compound, system, method, energy of the highest occupied state referenced to the atom-side vacuum level [eV], E_LUMO − E_vac (atom side) [eV]
one V atom on a free-standing pristine MoS2 monolayer with the trigonal prismatic 1H structure, "initial adsorption site, periodic layer of 81 atoms per supercell", r2SCAN+rVV10, -4.59, -3.98